First-principles data

formula, case, theory, remark, result
low-density amorphous InGaZnO4 (4.75 g/cm³), "O atom (bonded to 2 Ga and 1 Zn; 3.08 Å from the defect) at interstitial H (charge -1; as a hydroxyl; nearest metals Zn at 2.3 Å, Ga at 2.3 Å, In at 2.6 Å, In at 2.8 Å and In at 2.8 Å)", HSE06 on r2SCAN geometries, "such values missed their lab check; a learned potential made the glass; it may ionize in a larger cell; metals trap two of the electrons, and in HSE06 such forms are almost never as stable as charge +1; includes a lasting rearrangement of the glass", C_Q(¹⁷O) 6.32 MHz
aluminum nitride, "H-N pair (H_i–N_i), charge -1, spin 1/2, about Cs symmetry, nucleus: Al with 4 N at 1.76 to 1.92 Å, 1.76 Å from the atom with the most spin", hybrid DFT (HSE06), this charge is never the stable one; the isotropic part lacks core polarization, isotropic ²⁷Al HFCC -26.4 MHz; ²⁷Al dipolar hyperfine coupling b (A∥ = a_iso + 2b) 2.85 MHz
gas-phase dissociative electron attachment e⁻ + InMe(OtBu) → In(OtBu) + CH3⁻, -, r2SCAN-D4//ωB97X-D3(BJ), not checked against measurements, thermochemical onset at 0 K 0.79 eV
niobium, "vacancy-mediated Nb self-diffusion, path: a nearest-neighbour hop", DFT (r2SCAN), an unconfirmed saddle, diffusion energy barrier 0.38 eV
"C-doped InP (F-43m, 6.1×10²⁰ cm⁻³, 3.12% of In sites substituted)", "periodic array of neutral dopants, at the undoped r2SCAN+rVV10 lattice, site symmetry 3m, no spin-orbit coupling", TASK on r2SCAN geometries, "not checked against measurements; another form is close in energy, and other methods may prefer it", theoretical mean energy of the minority-spin C p level in the gap (above the valence band edge) 1.34 eV; theoretical bottom of the minority-spin C p level in the gap (above the valence band edge) 1.25 eV; theoretical top of the minority-spin C p level in the gap (above the valence band edge) 1.38 eV; filling of the minority-spin C p level in the gap 0.0 %; share on C of the minority-spin C p level in the gap 29 %
amorphous indium gallium zinc oxide with an atomic ratio of In:Ga:Zn = 1:3:6, "O atom (bonded to 4 Zn; 2.96 Å from the defect) at an O vacancy holding two H (charge 0; as two H on metals; the missing O was bonded to 1 Ga and 3 Zn; nearest metals Ga at 1.9 Å, Zn at 2.0 Å, Zn at 2.0 Å, Zn at 2.3 Å and Ga at 3.4 Å)", LAK on r2SCAN geometries, such values missed their lab check; a learned potential made the glass, C_Q(¹⁷O) -3.06 MHz
neutral Br atom interacting with a neutral Hf atom in vacuum, "lowest electronic state found, the interaction energy over the bare nuclei's repulsion", scalar-relativistic r2SCAN, not checked against measurements, screening function of the repulsive pair potential at 0.35 Å 0.0833; screening function of the repulsive pair potential at 0.4 Å 0.0647; screening function of the repulsive pair potential at 0.45 Å 0.0513; screening function of the repulsive pair potential at 0.5 Å 0.0410; screening function of the repulsive pair potential at 0.6 Å 0.0258; screening function of the repulsive pair potential at 0.7 Å 0.0167
a free-standing (011) film of 8 cation layers cut from polar orthorhombic (Pca21) HfO2, "polar axis c, with 1 × (O replaced by 2 Cl) on each face per 37 Å² cell", r2SCAN on r2SCAN+rVV10 geometries, "not checked against measurements; includes the effect of the field from its faces' net charge; it may have no barrier to the lower form; rough, as the bare film leaves this phase; only metastable", "total-energy change per oxygen atom of the bare film replaced by 2 Cl, with uptake of HCl and release of H2O (exothermic if negative) -1.439 eV"
otherwise H-covered Si(110), "band of the Si-H stretch of SiH bonded to three Si (2 modes per cell) at the reacting site after the step SiH2Cl2(g) → SiH2Cl* + Cl* (at two bonded surface atoms (bare Ge and bare Ge)), 1.3 nm² cell", DFT-PBEsol, the product may have lower forms, harmonic band position averaged over modes with intensities as weights 2109 1/cm
the transition state of the gas-phase reaction MoOF4 + Si(NH2)4 → MoO(NH2)F3 + SiF(NH2)3, singlet path; second reactant: a molecular model of an amino group; surface modeled: silicon nitride, ωB97X-D3(BJ), -, distance between the Si and F atoms of the bond being made 1.72 Å; MBO of the forming Si–F bond 0.74
amorphous SiO2 with 4.1 OH per nm², "reaction Mo(cht)(CO)3 → Mo(cht)(CO)2* + CO (Mo(cht)(CO)3 = tricarbonyl(cycloheptatriene)molybdenum) at a full inhibitor layer of bis(dimethylamino)dimethylsilane (bound by SiMe2(NMe2)2 + H* → SiC4H12N* + C2H7N; 2.1 per nm²), less one molecule per cell,, 1.45 nm² cell, gas at 10 Pa", transition-state theory on ωB97M-V//r2SCAN+rVV10, not checked against measurements; a lower path may exist; an unconfirmed saddle; one patch of a glass that a learned potential made; the reference layer relaxed to a lower form; the separated products may be too high; the slab has a lower form; with estimated vibrations, "base-10 logarithm of the per-site net rate in s⁻¹ at 150 °C, assuming no competing reactions -9.8; base-10 logarithm of the per-site net rate in s⁻¹ at 250 °C, assuming no competing reactions -8.0; base-10 logarithm of the per-site net rate in s⁻¹ at 350 °C, assuming no competing reactions -6.8"
gallium phosphide, "Si-H pair (Si_Ga–H_i), in its lowest form at each charge", DD-r2SCAN, the pair may not be bound; not checked against measurements, "relaxation volume for q = +2, EF at the VBM 9.7 Å^3; V_rel (q = +2, EF = CBM) 3.9 Å^3; min. slope of formation energy vs. (001) biaxial tensile strain across orientational variants of the defect, q = +2, EF = VBM -81 meV/%; (dE_f/dε_∥)_max over orientations, (001) biaxial strain, tension positive, q = +2, EF = E_VBM -54 meV/%; minimum ∂E_form/∂ε over orientations, uniaxial tension along [110] with lateral relaxation, charge state +2, Fermi level at Ev -65 meV/%; maximum strain derivative of the defect formation energy over orientations, uniaxial tension along [110], charge state +2, Fermi level at the VBM -14 meV/%"
polar o-ZrO2 with 6.25% of the cations replaced by Sc and 1.56% of the O sites left vacant as compensation, "(111) film at -2% biaxial strain, one quasi-random Zr30Sc2O63 cell, uniform polarization reversal with the polar and spacer layers swapping roles", r2SCAN+rVV10, this method missed its lab check; real films switch at far lower fields, "intrinsic coercive field from the maximum slope of the switching path, forward 9.5 MV/cm; backward-switching intrinsic Ec, from the steepest gradient of the energy–polarization path 6.9 MV/cm"
gas-phase dissociation Si(nPr)F2⁻ → Si(nPr)F⁻ + F, -, ωB97M-V//ωB97X-D3(BJ), not checked against measurements, dissociation energy at 0 K 6.42 eV
SiH3* dissociation to SiH2* + H* at the (111) surface of nickel, -, rev-vdW-DF2, -, "Si–H distance in the transition state, breaking bond 1.99 Å; ν_imag of the transition state (magnitude, slab frozen) 451 1/cm; net QTAIM charge on the adsorbate in the transition state 0.31 e"
the reaction Ni(CH3N(CH2)CH2CH2N(CH3)CH3)* → Ni* + CH3N(CH2)CH2CH2N(CH3)CH3* on Al/Ni-terminated NiAl(110), -, rev-vdW-DF2, this method missed its lab check; the saddle has no imaginary mode on a rigid slab; DFT didn't follow the whole path, "ETS − EIS, with the adsorbed reactant as initial state 0.85 eV"